Simulation summary

With B2GP-PLYP-D3(BJ)//ωB97X-D3(BJ), we obtain for the gas-phase ion-pair dissociation e⁻ + SiClI₃ → SiI₃⁺ + Cl⁻ + e⁻ (remark: not checked against measurements) a thermochemical onset at 0 K of 7.87 eV.